First-principles data

a-SiCN:H with 39 at.% H (modeled as Si36N22C28H54), reaction Si-C + HBr → Si-Br + H-C of one molecule with one Si-C bond, at one 1.87 Å bond picked for a low product, with the attacked Si bonded to 1 H, 1 N and 2 C, and the leaving C to 4 Si at angles of 104°, 108° and 129° to the bond; PBE0-D3(BJ) on r2SCAN+rVV10 geometries (remark: the glass is a bond-switching model); calculated gamma-point energy gap of the simulation cell before exposure to the molecule 5.49 eV; calculated Γ-point electronic gap of the cell in the initial state (molecule in place, not yet reacted) 5.49 eV; calculated zone-center band gap of the reacted supercell 5.56 eV
amorphous CaMgSi2O6, reaction Mg-O + H2O → Mg-OH + H-O of one molecule with one Mg-O bond, at one 2.01 Å bond picked as typical, with the attacked Mg bonded to 6 O, and the leaving O to 1 Si, 2 Mg and 1 Ca at angles of 100°, 110° and 126° to the bond; PBE0-D3(BJ) on r2SCAN+rVV10 geometries (remark: a learned potential made the glass; the attacked bond doesn't fully break); calculated gamma-point energy gap of the simulation cell at the TS geometry 6.38 eV; calculated zone-center band gap of the reacted supercell 6.47 eV
amorphous Si2N2O, reaction Si-O + NH3 → Si-NH2 + H-O of one molecule with one Si-O bond, at one 1.61 Å bond picked as typical, with the attacked Si bonded to 3 O and 1 N, and the leaving O to 2 Si at an angle of 122° to the bond; PBE0-D3(BJ) on r2SCAN+rVV10 geometries (remark: a learned potential made the glass); calculated gamma-point energy gap of the simulation cell before exposure to the molecule 5.91 eV; calculated Γ-point electronic gap of the cell in the initial state (molecule in place, not yet reacted) 6.03 eV
vitreous Ta2O5, reaction Ta-O + H2 → Ta-H + H-O of one molecule with one Ta-O bond, local geometry of one site picked for low-energy transition and final states: 1.98 Å bond from the attacked Ta (5 O ligands) to the leaving O (bound to 2 Ta, 105° apart); PBE0-D3(BJ) on r2SCAN+rVV10 geometries (remark: a learned potential made the glass; reducing the cations instead may be far more favourable; the attacked bond doesn't fully break); calculated gamma-point energy gap of the simulation cell at the TS geometry 4.86 eV; calculated zone-center band gap of the reacted supercell 5.45 eV
amorphous La2Si2O7, reaction La-O + H2O → La-OH + H-O of one molecule with one La-O bond, at one 2.43 Å bond picked as typical, with the attacked La bonded to 8 O, and the leaving O to 1 Si and 2 La at angles of 108° and 157° to the bond; PBE0-D3(BJ) on r2SCAN+rVV10 geometries (remark: a learned potential made the glass); calculated gamma-point energy gap of the simulation cell before exposure to the molecule 6.59 eV; calculated Γ-point electronic gap of the cell in the initial state (molecule in place, not yet reacted) 6.47 eV; calculated gamma-point energy gap of the simulation cell at the TS geometry 6.79 eV; calculated zone-center band gap of the reacted supercell 6.85 eV
vitreous HfO2, reaction Hf-O + H2 → Hf-H + H-O of one molecule with one Hf-O bond, representative scissile bond of 2.2 Å, attacked Hf center 8-fold coordinated by O, departing O 3-fold by Hf, angled 103° and 144° from that bond; r2SCAN+rVV10 (remark: a learned potential made the glass; the attacked bond doesn't fully break); calculated zone-center band gap of the reacted supercell 3.91 eV
vitreous Si3N4, reaction Si-N + HF → Si-F + H-N of one molecule with one Si-N bond, site selected for a low-lying product state, Si–N distance 1.66 Å, first shell of 4 N for the attacked Si and 2 Si for the leaving N, Si–N–Si = 113°; PBE0-D3(BJ) on r2SCAN+rVV10 geometries (remark: a learned potential made the glass; the molecule splits at another bond first; the attacked bond doesn't fully break); calculated zone-center band gap of the reacted supercell 5.17 eV
vitreous HfAl2O5, reaction Al-O + HF → Al-F + H-O of one molecule with one Al-O bond, representative scissile bond of 1.74 Å, attacked Al center 4-fold coordinated by O, departing O 3-fold by Al, angled 111° and 133° from that bond; PBE0-D3(BJ) on r2SCAN+rVV10 geometries (remark: a learned potential made the glass; the molecule splits at another bond first; the attacked bond doesn't fully break); calculated zone-center band gap of the reacted supercell 6.36 eV